tetragonal CdGeK$_{2}$Se$_{4}$ [I-42m, #121] by r²SCANh => E$_{f}$ -1.0 eV/atom
NaCl-type TeY by r²SCAN+rVV10 => E$_{f}$ -1.5 eV/atom
cubic CZr$_{2}$ by r²SCAN => E$_{f}$ -0.7 eV/atom
monoclinic As$_{2}$O$_{2}$S [Pc, #7] by r²SCAN+rVV10 => E$_{f}$ -0.9 eV/atom
tetragonal Bi$_{2}$Rh$_{2}$Sr [P4/nmm, #129] by r²SCAN => E$_{f}$ -0.5 eV/atom
monoclinic Bi$_{3}$F$_{9}$O$_{6}$Y$_{4}$ [Pc, #7] by r²SCAN => E$_{f}$ -3.3 eV/atom
monoclinic Bi$_{3}$Se$_{6}$Te [P2$_{1}$/m, #11] by r²SCAN+rVV10 => E$_{f}$ -0.3 eV/atom
cubic AlBe$_{4}$Cu [F-43m, #216] by r²SCAN => E$_{f}$ -0.1 eV/atom
monoclinic BeCN$_{2}$ [Cc, #9] by rev-vdW-DF2 => E$_{f}$ -0.6 eV/atom
rhombohedral Al$_{5}$Nb [R-3c, #167] by r²SCAN => E$_{f}$ -0.3 eV/atom
trigonal InSbTe [P-3m1, #164] by r²SCAN+rVV10 => E$_{f}$ -0.2 eV/atom
NaTaW2Si6N12 [P-62m] by r²SCAN => E$_{f}$ -1.2 eV/atom
ZnAlON [I212121] by r²SCANh => E$_{f}$ -1.7 eV/atom
rock salt PSn by r²SCAN => E$_{f}$ 0.0 eV/atom
Sc3O4 [I-43m] by r²SCAN => E$_{f}$ -3.5 eV/atom
hexagonal LiS$_{2}$Sc [P6$_{3}$mc, #186] by r²SCAN+rVV10 => E$_{f}$ -2.0 eV/atom
OF [C2] by rev-vdW-DF2 => E$_{f}$ -0.2 eV/atom
tetragonal CrLiO$_{8}$Sb$_{4}$ [P-4b2, #117] by r²SCAN => E$_{f}$ -1.7 eV/atom
orthorhombic Cs$_{2}$O$_{2}$Sr [Pbcn, #60] by r²SCAN => E$_{f}$ -1.8 eV/atom
KNaLiAs [P-3m1] by r²SCAN => E$_{f}$ -0.6 eV/atom
monoclinic CaO$_{6}$Ta$_{2}$ [C2/m, #12] by r²SCAN => E$_{f}$ -3.2 eV/atom
monoclinic CaNi$_{3}$O$_{5}$ [P2$_{1}$/m, #11] by r²SCAN => E$_{f}$ -1.6 eV/atom
orthorhombic Li$_{2}$O$_{16}$Sb$_{8}$ZnZr [C222, #21] by r²SCAN+rVV10 => E$_{f}$ -1.8 eV/atom
triclinic Li$_{8}$O$_{6}$Ta [P-1, #2] by r²SCAN => E$_{f}$ -2.2 eV/atom
orthorhombic C$_{7}$Si$_{8}$ [C222, #21] by r²SCAN => E$_{f}$ -0.2 eV/atom
rhombohedral In$_{2}$Pt$_{3}$S$_{2}$ [R-3m, #166] by r²SCAN => E$_{f}$ -0.5 eV/atom
hexagonal O$_{3}$TlY [P6$_{3}$cm, #185] by r²SCAN => E$_{f}$ -2.3 eV/atom
triclinic Cs$_{5}$NiO$_{6}$ [P-1, #2] by r²SCAN+U => E$_{f}$ -1.2 eV/atom
hexagonal NTc$_{3}$ [P6$_{3}$/mmc, #194] by r²SCAN => E$_{f}$ -0.1 eV/atom
orthorhombic Sc$_{2}$Se$_{4}$Sr [Pnma, #62] by r²SCAN+rVV10 => E$_{f}$ -2.1 eV/atom
MnCu7 [Fm-3m] by r²SCAN => E$_{f}$ 0.0 eV/atom
orthorhombic CuLi$_{2}$NbS$_{2}$Se$_{2}$ [Cmm2, #35] by r²SCAN => E$_{f}$ -1.0 eV/atom